DFT results

Co1 O6 Pb2 Te1 (space group P1̄) | r2SCAN+U | elastic constant (C44): 21.3 GPa | elastic constant (C55): 44.2 GPa | elastic constant (C66): 37.2 GPa | elastic constant (C14): 11.9 GPa | elastic constant (C15): -1.6 GPa | elastic constant (C16): -5.1 GPa